Relaxed structures from a DFT study of the reaction N-SiH3* + N2H4 → N-SiH2(NHNH2)* + H2 (co-reactant's ligand exchange; following N-H* + SiH3(NiPr2) → N-SiH3* + HNiPr2; the grafted Si is bonded to one NH of the surface) on β-Si3N4(0001) with 6.0 NH2 and 6.0 NH per nm²

They can include metastable forms, forms that only their symmetry keeps from distorting, and reference structures, such as a clean host or a free molecule. Many lattices were held, and may come from another functional. Learned potentials proposed many of the starting structures, and made any amorphous part.

A slab (51 H, 71 N and 46 Si atoms), relaxed in r2SCAN+rVV10 with the first 60 atoms held:
168
Lattice="13.1581 0 0 -6.5791 11.3953 0 0 0 27.5" pbc="T T F"
H 10.907 0.976 6
H 6.859 1.361 6
H 1.971 1.461 6
H 4.328 4.775 6
H 0.28 5.159 6
H 8.55 5.26 6
H -2.251 8.573 6
H 6.859 8.958 6
H 1.971 9.058 6
H 4.546 1.866 6.36
H -0.657 2.727 6.36
H 9.268 3.005 6.359
H -2.033 5.664 6.36
H 5.922 6.525 6.36
H 2.69 6.803 6.359
H 4.546 9.463 6.36
H -0.657 10.323 6.36
H -3.89 10.602 6.359
N 8.772 0 7.197
Si 10.487 0.212 7.197
Si 7.731 1.378 7.197
Si 1.52 2.207 7.197
N -0.203 2.392 7.197
N 4.609 2.426 7.197
N 8.752 2.779 7.197
N 2.193 3.798 7.197
Si 3.908 4.011 7.197
Si 1.152 5.177 7.197
Si 8.099 6.006 7.197
N -1.97 6.225 7.197
N 6.376 6.19 7.197
N 2.173 6.577 7.197
N -4.386 7.597 7.197
Si -2.672 7.809 7.197
Si 7.731 8.975 7.197
Si 1.52 9.804 7.197
N -0.203 9.989 7.197
N 4.609 10.023 7.197
N -4.406 10.375 7.197
N 4.386 0 8.649
N 10.985 1.02 8.649
N 1.97 1.372 8.649
N 6.782 1.406 8.649
Si 5.059 1.591 8.649
Si -1.152 2.42 8.649
Si 9.251 3.586 8.649
N -2.193 3.798 8.649
N 4.406 4.818 8.649
N 0.203 5.205 8.649
N 8.549 5.171 8.649
Si -1.52 5.39 8.649
Si 5.427 6.218 8.649
Si 2.672 7.384 8.649
N 4.386 7.597 8.649
N -2.173 8.617 8.649
N 1.97 8.969 8.649
N 6.782 9.003 8.649
Si 5.059 9.188 8.649
Si -1.152 10.017 8.649
Si -3.908 11.183 8.649
Si 10.493 0.201 10.104
Si 7.738 1.391 10.102
Si 1.504 2.208 10.102
N -0.22 2.392 10.094
N 4.617 2.413 10.093
N 8.761 2.792 10.095
N 2.192 3.798 10.131
Si 3.913 3.997 10.1
Si 1.158 5.189 10.102
Si 8.087 6.006 10.102
N -1.962 6.212 10.094
N 6.362 6.189 10.092
N 2.183 6.588 10.092
N -4.386 7.598 10.131
Si -2.665 7.798 10.102
Si 7.738 8.988 10.102
Si 1.505 9.803 10.102
N -0.219 9.99 10.093
N 4.617 10.01 10.094
N -4.4 10.391 10.094
N 2.193 11.394 10.137
Si 2.673 7.397 11.55
N 4.383 0.003 11.644
N 10.991 1.002 11.561
N 1.947 1.377 11.557
N 6.796 1.425 11.555
Si 5.076 1.588 11.555
Si -1.164 2.41 11.556
Si 9.247 3.601 11.559
N -2.192 3.801 11.646
N 4.414 4.799 11.553
N 0.217 5.228 11.558
N 8.531 5.174 11.556
Si -1.505 5.389 11.557
Si 5.42 6.203 11.553
N 4.389 7.593 11.639
N -2.169 8.602 11.555
N 1.947 8.965 11.557
N 6.794 9.019 11.556
Si 5.074 9.181 11.553
Si -1.167 10.008 11.553
Si -3.915 11.2 11.556
N -0.157 2.438 12.937
N 4.559 2.451 12.935
N 8.759 2.721 12.94
N 6.424 6.22 12.935
N -2.02 6.254 12.937
N 2.203 6.513 12.94
N -0.162 10.028 12.932
N 4.542 10.037 12.93
N -4.406 10.323 12.938
Si 10.476 0.224 13.025
Si 7.72 1.365 13.022
Si 1.536 2.212 13.019
Si 3.9 4.022 13.015
Si 1.148 5.163 13.019
Si 8.118 6.009 13.02
Si -2.683 7.829 13.02
Si 7.721 8.962 13.019
Si 1.531 9.812 13.013
N 8.766 0 13.188
N 2.195 3.801 13.179
N -4.388 7.6 13.181
H 4.134 1.817 13.615
H 9.506 2.678 13.635
H -0.487 3.13 13.612
H -2.44 5.621 13.62
H 3.001 6.392 13.571
H 6.083 6.899 13.617
H 4.166 9.407 13.636
H -3.645 10.271 13.617
H -0.501 10.715 13.607
H 1.919 7.929 14.274
N 10.95 1.087 14.443
N 6.706 1.297 14.411
N 2.102 1.377 14.421
N 4.337 4.94 14.412
N 0.146 5.111 14.423
N 8.681 5.175 14.422
N -2.242 8.736 14.421
N 2.006 8.937 14.428
N 6.715 8.894 14.424
H 11.923 1.371 14.452
H -0.527 5.857 14.54
H 1.79 0.424 14.55
H 6.026 2.026 14.568
H 8.372 4.222 14.559
H 5.316 5.148 14.551
H -1.263 8.955 14.554
H 6.062 9.654 14.569
H 10.747 0.528 15.27
H 7.112 0.947 15.267
H 2.042 1.906 15.281
H 3.89 4.649 15.271
H 0.636 4.919 15.287
H 8.644 5.706 15.283
H -2.672 8.427 15.283
H 7.207 8.667 15.278
H 4.335 0.052 16.137
Si 1.809 9.43 16.051
H 9.104 1.132 16.251
H 0.492 10.096 16.287
N 2.936 10.605 16.655
H 4.448 0.132 16.871
H 1.922 8.193 16.87
N 9.103 0.523 17.067
H 3.671 10.289 17.272
H 8.152 0.488 17.427

A slab (51 H, 71 N and 46 Si atoms), relaxed in r2SCAN+rVV10 with the first 60 atoms held:
168
Lattice="13.1581 0 0 -6.5791 11.3953 0 0 0 27.5" pbc="T T F"
H 10.907 0.976 6
H 6.859 1.361 6
H 1.971 1.461 6
H 4.328 4.775 6
H 0.28 5.159 6
H 8.55 5.26 6
H -2.251 8.573 6
H 6.859 8.958 6
H 1.971 9.058 6
H 4.546 1.866 6.36
H -0.657 2.727 6.36
H 9.268 3.005 6.359
H -2.033 5.664 6.36
H 5.922 6.525 6.36
H 2.69 6.803 6.359
H 4.546 9.463 6.36
H -0.657 10.323 6.36
H -3.89 10.602 6.359
N 8.772 0 7.197
Si 10.487 0.212 7.197
Si 7.731 1.378 7.197
Si 1.52 2.207 7.197
N -0.203 2.392 7.197
N 4.609 2.426 7.197
N 8.752 2.779 7.197
N 2.193 3.798 7.197
Si 3.908 4.011 7.197
Si 1.152 5.177 7.197
Si 8.099 6.006 7.197
N -1.97 6.225 7.197
N 6.376 6.19 7.197
N 2.173 6.577 7.197
N -4.386 7.597 7.197
Si -2.672 7.809 7.197
Si 7.731 8.975 7.197
Si 1.52 9.804 7.197
N -0.203 9.989 7.197
N 4.609 10.023 7.197
N -4.406 10.375 7.197
N 4.386 0 8.649
N 10.985 1.02 8.649
N 1.97 1.372 8.649
N 6.782 1.406 8.649
Si 5.059 1.591 8.649
Si -1.152 2.42 8.649
Si 9.251 3.586 8.649
N -2.193 3.798 8.649
N 4.406 4.818 8.649
N 0.203 5.205 8.649
N 8.549 5.171 8.649
Si -1.52 5.39 8.649
Si 5.427 6.218 8.649
Si 2.672 7.384 8.649
N 4.386 7.597 8.649
N -2.173 8.617 8.649
N 1.97 8.969 8.649
N 6.782 9.003 8.649
Si 5.059 9.188 8.649
Si -1.152 10.017 8.649
Si -3.908 11.183 8.649
N 8.773 0.001 10.125
Si 10.497 0.198 10.105
Si 7.743 1.39 10.085
Si 1.505 2.211 10.1
N -0.219 2.394 10.095
N 4.61 2.412 10.091
N 8.761 2.794 10.098
N 2.195 3.8 10.13
Si 3.915 4.001 10.103
Si 1.162 5.191 10.102
Si 8.086 6.006 10.102
N -1.958 6.212 10.096
N 6.362 6.185 10.094
N 2.186 6.589 10.092
N -4.386 7.595 10.13
Si -2.665 7.797 10.104
Si 7.736 8.983 10.103
Si 1.509 9.8 10.11
N -0.217 9.998 10.096
N 4.618 10.006 10.098
N -4.406 10.388 10.09
N 6.783 1.435 11.539
Si 5.056 1.578 11.543
Si -1.173 10.012 11.548
Si -3.928 11.197 11.549
N 4.367 0 11.626
N 10.998 0.997 11.56
N 1.943 1.377 11.555
Si -1.162 2.405 11.559
Si 9.255 3.611 11.556
N -2.188 3.8 11.648
N 4.437 4.775 11.565
N 0.224 5.216 11.558
N 8.534 5.176 11.559
Si -1.494 5.388 11.557
Si 5.425 6.197 11.561
Si 2.67 7.4 11.556
N 4.392 7.585 11.642
N -2.173 8.604 11.557
N 1.949 8.969 11.565
N 6.798 9.015 11.558
Si 5.076 9.173 11.559
Si 7.786 1.335 12.922
N -0.168 2.421 12.947
N 8.766 2.724 12.947
N 6.435 6.22 12.941
N -2 6.257 12.935
N 2.211 6.497 12.93
N 4.566 10.028 12.943
N -0.162 10.074 12.911
N -4.408 10.325 12.936
Si 10.495 0.209 13.026
Si 1.521 2.205 13.019
N 4.554 2.402 12.968
Si 3.908 4.007 13.029
Si 1.157 5.155 13.021
Si 8.132 6.018 13.024
Si -2.668 7.824 13.025
Si 7.721 8.962 13.027
Si 1.52 9.787 13.055
N 2.204 11.382 13.117
N 2.203 3.783 13.174
N -4.375 7.609 13.181
H 3.962 1.786 13.541
H 9.553 2.611 13.596
H -0.503 3.102 13.632
H -2.398 5.628 13.633
H 2.99 6.411 13.586
H 6.098 6.911 13.615
H 4.152 9.413 13.645
H -3.657 10.31 13.625
H -0.662 10.246 13.775
H 5.818 1.699 14.208
N 2.109 1.369 14.415
N 6.787 1.423 14.445
N 4.356 4.91 14.419
N 0.158 5.083 14.425
N 8.718 5.193 14.418
H 2.108 7.996 14.423
N -2.199 8.696 14.448
N 6.729 8.877 14.429
N 10.876 1.08 14.461
H 8.493 4.218 14.545
N 1.98 8.998 14.478
H 1.771 0.428 14.565
H 11.849 1.329 14.586
H 5.321 5.177 14.552
H -0.482 5.853 14.567
H 6.034 9.591 14.596
H -1.231 8.645 14.747
H 6.909 0.472 15.009
H 7.156 2.158 15.046
H -2.794 8.511 15.246
H 10.536 0.552 15.276
H 2.06 1.912 15.269
H 3.892 4.687 15.288
H 0.664 4.887 15.28
H 8.711 5.707 15.287
H 7.184 8.591 15.285
H 0.722 10.764 15.592
Si 1.824 9.599 16.14
H 9.009 1.499 16.323
H 2.891 8.634 16.699
N 2.769 10.971 16.766
H 0.65 9.022 16.899
N 8.838 0.874 17.109
H 7.829 0.808 17.227
H 3.402 10.684 17.503

A slab (51 H, 71 N and 46 Si atoms), relaxed in r2SCAN+rVV10 with the first 60 atoms held:
168
Lattice="13.1581 0 0 -6.5791 11.3953 0 0 0 27.5" pbc="T T F"
H 10.907 0.976 6
H 6.859 1.361 6
H 1.971 1.461 6
H 4.328 4.775 6
H 0.28 5.159 6
H 8.55 5.26 6
H -2.251 8.573 6
H 6.859 8.958 6
H 1.971 9.058 6
H 4.546 1.866 6.36
H -0.657 2.727 6.36
H 9.268 3.005 6.359
H -2.033 5.664 6.36
H 5.922 6.525 6.36
H 2.69 6.803 6.359
H 4.546 9.463 6.36
H -0.657 10.323 6.36
H -3.89 10.602 6.359
N 8.772 0 7.197
Si 10.487 0.212 7.197
Si 7.731 1.378 7.197
Si 1.52 2.207 7.197
N -0.203 2.392 7.197
N 4.609 2.426 7.197
N 8.752 2.779 7.197
N 2.193 3.798 7.197
Si 3.908 4.011 7.197
Si 1.152 5.177 7.197
Si 8.099 6.006 7.197
N -1.97 6.225 7.197
N 6.376 6.19 7.197
N 2.173 6.577 7.197
N -4.386 7.597 7.197
Si -2.672 7.809 7.197
Si 7.731 8.975 7.197
Si 1.52 9.804 7.197
N -0.203 9.989 7.197
N 4.609 10.023 7.197
N -4.406 10.375 7.197
N 4.386 0 8.649
N 10.985 1.02 8.649
N 1.97 1.372 8.649
N 6.782 1.406 8.649
Si 5.059 1.591 8.649
Si -1.152 2.42 8.649
Si 9.251 3.586 8.649
N -2.193 3.798 8.649
N 4.406 4.818 8.649
N 0.203 5.205 8.649
N 8.549 5.171 8.649
Si -1.52 5.39 8.649
Si 5.427 6.218 8.649
Si 2.672 7.384 8.649
N 4.386 7.597 8.649
N -2.173 8.617 8.649
N 1.97 8.969 8.649
N 6.782 9.003 8.649
Si 5.059 9.188 8.649
Si -1.152 10.017 8.649
Si -3.908 11.183 8.649
N 8.774 0.002 10.118
Si 10.498 0.197 10.102
Si 7.743 1.388 10.081
Si 1.505 2.211 10.1
N -0.219 2.395 10.095
N 4.613 2.413 10.095
N 8.757 2.793 10.098
N 2.196 3.799 10.129
Si 3.914 4.002 10.103
Si 1.16 5.188 10.101
Si 8.086 6.006 10.102
N -1.959 6.211 10.098
N 6.361 6.187 10.095
N 2.186 6.586 10.093
N -4.385 7.595 10.128
Si -2.664 7.798 10.107
Si 7.736 8.982 10.101
Si 1.512 9.801 10.107
N -0.215 9.999 10.098
N 4.618 10.006 10.099
N -4.406 10.387 10.09
N 6.781 1.419 11.535
Si 5.056 1.576 11.545
Si -3.925 11.195 11.548
N 4.369 0 11.629
N 10.998 0.998 11.552
N 1.951 1.378 11.554
Si -1.163 2.406 11.56
Si 9.247 3.609 11.559
N 4.432 4.782 11.565
N 0.222 5.205 11.555
N 8.531 5.174 11.557
Si -1.496 5.386 11.561
Si 5.425 6.2 11.563
Si 2.673 7.397 11.554
N -2.174 8.606 11.559
N 1.968 8.972 11.556
N 6.796 9.018 11.556
Si 5.076 9.179 11.564
Si -1.168 10.01 11.553
N 10.964 3.797 11.655
N 4.393 7.589 11.651
Si 7.79 1.314 12.908
N -0.165 2.409 12.947
N 8.737 2.724 12.948
N 6.433 6.21 12.945
N -1.987 6.264 12.937
N 2.191 6.504 12.926
N -0.153 10.065 12.92
N -4.409 10.326 12.937
Si 10.499 0.222 13.023
Si 1.525 2.202 13.017
N 4.581 2.414 12.98
Si 3.907 4.016 13.029
Si 1.153 5.15 13.021
Si 8.131 6.014 13.023
Si -2.671 7.822 13.032
Si 7.724 8.959 13.02
Si 1.537 9.784 13.043
N 4.58 10.043 12.954
N 2.211 11.374 13.092
N 2.205 3.78 13.17
N -4.381 7.604 13.163
H 3.996 1.797 13.558
H 9.529 2.612 13.593
H -0.513 3.072 13.641
H 2.936 6.475 13.624
H 6.096 6.898 13.621
H 4.153 9.425 13.647
H -3.651 10.311 13.619
H -2.344 5.635 13.656
H -0.697 10.001 13.777
H 5.901 1.94 14.197
H 1.74 7.994 14.34
N 10.817 1.152 14.429
N 2.117 1.373 14.416
N 6.775 1.421 14.447
N 4.35 4.909 14.428
N 0.169 5.08 14.435
N 8.719 5.199 14.418
N 6.735 8.873 14.429
N -2.226 8.694 14.453
N 1.966 8.978 14.481
H 1.784 0.43 14.567
H 8.488 4.231 14.576
H 5.317 5.168 14.566
H -0.403 5.892 14.634
H 6.061 9.607 14.595
H 11.769 1.362 14.692
H 6.564 0.5 14.868
H -1.313 8.517 14.894
H 10.247 0.833 15.218
H 7.307 1.93 15.151
H -2.926 8.639 15.184
H 2.058 1.918 15.268
H 3.884 4.668 15.291
H 0.688 4.826 15.267
H 8.779 5.731 15.274
H 7.209 8.6 15.28
H 0.093 8.301 15.805
Si 1.149 9.47 16.018
H -0.018 10.482 15.971
H 3.288 10.499 16.195
N 2.343 10.875 16.27
H 1.462 8.917 17.401
N 8.85 0.034 17.606
H 8.069 0.685 17.609
H 1.983 10.681 18.253

A slab (51 H, 71 N and 46 Si atoms), relaxed in r2SCAN+rVV10 with the first 60 atoms held:
168
Lattice="13.1581 0 0 -6.5791 11.3953 0 0 0 27.5" pbc="T T F"
H 10.907 0.976 6
H 6.859 1.361 6
H 1.971 1.461 6
H 4.328 4.775 6
H 0.28 5.159 6
H 8.55 5.26 6
H -2.251 8.573 6
H 6.859 8.958 6
H 1.971 9.058 6
H 4.546 1.866 6.36
H -0.657 2.727 6.36
H 9.268 3.005 6.359
H -2.033 5.664 6.36
H 5.922 6.525 6.36
H 2.69 6.803 6.359
H 4.546 9.463 6.36
H -0.657 10.323 6.36
H -3.89 10.602 6.359
N 8.772 0 7.197
Si 10.487 0.212 7.197
Si 7.731 1.378 7.197
Si 1.52 2.207 7.197
N -0.203 2.392 7.197
N 4.609 2.426 7.197
N 8.752 2.779 7.197
N 2.193 3.798 7.197
Si 3.908 4.011 7.197
Si 1.152 5.177 7.197
Si 8.099 6.006 7.197
N -1.97 6.225 7.197
N 6.376 6.19 7.197
N 2.173 6.577 7.197
N -4.386 7.597 7.197
Si -2.672 7.809 7.197
Si 7.731 8.975 7.197
Si 1.52 9.804 7.197
N -0.203 9.989 7.197
N 4.609 10.023 7.197
N -4.406 10.375 7.197
N 4.386 0 8.649
N 10.985 1.02 8.649
N 1.97 1.372 8.649
N 6.782 1.406 8.649
Si 5.059 1.591 8.649
Si -1.152 2.42 8.649
Si 9.251 3.586 8.649
N -2.193 3.798 8.649
N 4.406 4.818 8.649
N 0.203 5.205 8.649
N 8.549 5.171 8.649
Si -1.52 5.39 8.649
Si 5.427 6.218 8.649
Si 2.672 7.384 8.649
N 4.386 7.597 8.649
N -2.173 8.617 8.649
N 1.97 8.969 8.649
N 6.782 9.003 8.649
Si 5.059 9.188 8.649
Si -1.152 10.017 8.649
Si -3.908 11.183 8.649
N 8.771 0.002 10.117
Si 10.498 0.201 10.111
Si 7.746 1.39 10.08
Si 1.503 2.212 10.099
N -0.218 2.393 10.095
N 4.611 2.415 10.093
N 8.757 2.796 10.099
N 2.196 3.8 10.13
Si 3.913 4.004 10.102
Si 1.16 5.189 10.102
Si 8.087 6.002 10.105
N -1.958 6.212 10.098
N 6.362 6.187 10.095
N 2.188 6.585 10.091
N -4.385 7.593 10.131
Si -2.664 7.797 10.106
Si 7.735 8.982 10.102
Si 1.513 9.803 10.103
N -0.217 9.997 10.101
N 4.616 10.007 10.093
N -4.404 10.386 10.09
N 6.781 1.422 11.532
Si 5.058 1.577 11.539
N 1.965 8.969 11.549
Si -3.923 11.197 11.546
N 10.985 0.999 11.555
N 1.964 1.384 11.55
Si -1.169 2.393 11.56
Si 9.256 3.602 11.566
N -2.189 3.797 11.648
N 4.433 4.787 11.562
N 0.223 5.213 11.556
N 8.53 5.169 11.563
Si -1.495 5.382 11.559
Si 5.425 6.208 11.56
Si 2.675 7.397 11.551
N 4.392 7.594 11.647
N -2.177 8.604 11.563
N 6.794 9.017 11.554
Si 5.07 9.192 11.563
Si -1.167 10.005 11.556
N -2.205 11.393 11.634
Si 7.804 1.323 12.898
N -0.154 2.408 12.93
N 6.43 6.22 12.944
N -1.994 6.258 12.939
N 2.188 6.507 12.927
N -0.153 10.033 12.931
N 4.569 10.055 12.943
N -4.408 10.325 12.931
Si 1.526 2.205 13.014
N 4.579 2.42 12.974
N 8.765 2.716 12.957
Si 3.906 4.025 13.025
Si 1.151 5.148 13.021
Si 8.127 6.01 13.027
Si -2.68 7.816 13.027
Si 7.718 8.963 13.017
Si 1.547 9.789 13.024
Si 10.518 0.263 13.092
N 2.197 11.37 13.107
N 2.209 3.785 13.172
N -4.388 7.605 13.173
H 3.988 1.804 13.55
H 9.565 2.523 13.597
H -2.388 5.627 13.638
H 2.936 6.478 13.62
H 6.092 6.908 13.62
H 4.17 9.42 13.633
H -3.665 10.328 13.627
H -0.552 2.969 13.68
H -0.696 9.955 13.785
H 5.887 2.058 14.084
N 2.124 1.373 14.412
N 6.727 1.488 14.393
N 4.361 4.911 14.426
N 0.171 5.091 14.437
N 8.714 5.19 14.418
H 1.697 7.993 14.36
N 6.724 8.91 14.429
N 10.734 1.096 14.52
H 8.582 4.197 14.528
N -2.233 8.682 14.463
N 2.002 8.963 14.458
H 1.757 0.442 14.563
H 5.329 5.17 14.555
H -0.473 5.854 14.596
H 6.089 9.689 14.555
H 6.415 0.586 14.752
H 11.69 1.346 14.752
H -1.317 8.545 14.889
H 7.25 1.947 15.136
H -2.926 8.608 15.198
H 2.052 1.921 15.261
H 3.912 4.648 15.292
H 0.667 4.855 15.286
H 8.743 5.693 15.292
H 7.215 8.694 15.287
H 3.634 11.223 15.471
H 0.115 8.924 16.034
Si 1.531 9.572 16.052
H 4.067 9.706 16.097
N 3.371 10.444 16.197
H 1.005 10.972 16.247
H 10.15 0.672 17.307
H 1.943 8.883 17.32
N 3.612 11.065 17.481
H 2.812 10.836 18.073

A slab (51 H, 71 N and 46 Si atoms), relaxed in r2SCAN+rVV10 with the first 60 atoms held:
168
Lattice="13.1581 0 0 -6.5791 11.3953 0 0 0 27.5" pbc="T T F"
H 10.907 0.976 6
H 6.859 1.361 6
H 1.971 1.461 6
H 4.328 4.775 6
H 0.28 5.159 6
H 8.55 5.26 6
H -2.251 8.573 6
H 6.859 8.958 6
H 1.971 9.058 6
H 4.546 1.866 6.36
H -0.657 2.727 6.36
H 9.269 3.005 6.359
H -2.033 5.664 6.36
H 5.922 6.525 6.36
H 2.689 6.803 6.359
H 4.546 9.463 6.36
H -0.657 10.323 6.36
H -3.89 10.602 6.359
N 8.772 0 7.197
Si 10.487 0.212 7.197
Si 7.731 1.379 7.197
Si 1.52 2.207 7.197
N -0.203 2.392 7.197
N 4.609 2.426 7.197
N 8.752 2.779 7.197
N 2.193 3.798 7.197
Si 3.908 4.011 7.197
Si 1.152 5.177 7.197
Si 8.099 6.006 7.197
N -1.97 6.225 7.197
N 6.376 6.191 7.197
N 2.173 6.577 7.197
N -4.386 7.597 7.197
Si -2.672 7.809 7.197
Si 7.731 8.975 7.197
Si 1.52 9.804 7.197
N -0.203 9.989 7.197
N 4.609 10.023 7.197
N -4.406 10.375 7.197
N 4.386 0 8.649
N 10.985 1.02 8.649
N 1.97 1.372 8.649
N 6.783 1.406 8.649
Si 5.059 1.591 8.649
Si -1.152 2.42 8.649
Si 9.251 3.586 8.649
N -2.193 3.799 8.649
N 4.406 4.818 8.649
N 0.203 5.205 8.649
N 8.549 5.171 8.649
Si -1.52 5.389 8.649
Si 5.427 6.218 8.649
Si 2.672 7.384 8.649
N 4.386 7.597 8.649
N -2.173 8.617 8.649
N 1.97 8.969 8.649
N 6.782 9.003 8.649
Si 5.059 9.188 8.649
Si -1.152 10.017 8.649
Si -3.908 11.183 8.649
N 8.771 -0.001 10.136
Si 10.492 0.2 10.101
Si 7.738 1.391 10.103
Si 1.506 2.206 10.102
N -0.22 2.391 10.094
N 4.619 2.413 10.095
N 8.761 2.793 10.096
N 2.194 3.796 10.13
Si 3.915 3.997 10.1
Si 1.162 5.187 10.098
Si 8.086 6.006 10.103
N -1.962 6.213 10.093
N 6.36 6.188 10.094
N 2.182 6.59 10.094
N 8.771 7.596 10.125
Si -2.668 7.8 10.101
Si 7.738 8.987 10.103
Si 1.504 9.804 10.101
N -0.219 9.989 10.093
N 4.617 10.01 10.094
N -4.399 10.39 10.094
Si -1.502 5.385 11.546
N 4.384 0.001 11.644
N 10.986 1.004 11.554
N 1.95 1.375 11.556
N 6.797 1.422 11.558
Si 5.076 1.586 11.556
Si -1.165 2.408 11.554
Si 9.243 3.605 11.559
N 4.407 4.802 11.555
N 0.218 5.214 11.552
N 8.529 5.176 11.56
Si 5.417 6.205 11.555
Si 2.671 7.402 11.552
N 4.388 7.598 11.648
N -2.172 8.602 11.553
N 1.947 8.97 11.558
N 6.798 9.017 11.556
Si 5.082 9.185 11.554
Si -1.167 10.006 11.553
Si -3.914 11.195 11.558
N -2.194 3.8 11.651
N -0.156 2.425 12.934
N 4.562 2.451 12.937
N 8.758 2.721 12.943
N 6.417 6.207 12.937
N -1.999 6.267 12.922
N 2.189 6.515 12.939
N -0.162 10.023 12.931
N 4.56 10.057 12.928
N -4.407 10.322 12.94
Si 10.475 0.231 13.019
Si 7.718 1.364 13.028
Si 1.537 2.205 13.018
Si 3.898 4.021 13.016
Si 1.147 5.157 13.011
Si 8.11 6.017 13.027
Si -2.684 7.834 13.022
Si 7.718 8.96 13.033
Si 1.527 9.811 13.016
N 2.192 3.796 13.182
N -4.384 7.597 13.162
N 2.191 11.394 13.2
H 4.15 1.817 13.623
H 9.53 2.643 13.609
H -0.505 3.092 13.622
H 2.978 6.409 13.582
H 6.078 6.885 13.623
H 4.236 9.418 13.65
H -3.655 10.278 13.63
H -0.512 10.684 13.626
H -2.208 5.63 13.681
H 1.842 7.931 14.322
N 10.92 1.149 14.415
N 6.716 1.294 14.427
N 2.095 1.376 14.426
N 4.331 4.933 14.421
N 0.151 5.121 14.433
N -2.251 8.699 14.445
N 1.987 8.935 14.429
N 6.722 8.886 14.428
H 11.907 1.338 14.531
H 8.353 4.209 14.506
N 8.476 5.216 14.519
H 1.79 0.42 14.56
H 6.059 2.045 14.585
H 5.312 5.137 14.561
H -0.392 5.955 14.616
H -1.272 8.903 14.59
H 6.095 9.655 14.614
H 9.35 5.449 14.973
H 10.513 0.802 15.275
H 7.183 1.008 15.277
H 2.036 1.91 15.283
H 3.894 4.61 15.275
H 0.673 4.861 15.262
H -2.691 8.318 15.281
H 7.153 8.527 15.279
Si 2.327 9.519 15.994
H 7.854 6.506 16.102
H 3.708 10.066 16.133
H 1.413 10.613 16.431
N 7.936 7.259 16.789
N -3.818 7.433 17.044
H 2.198 8.399 16.964
H -3.698 8.353 17.453
H 7.438 6.976 17.631
H -3.471 6.758 17.723
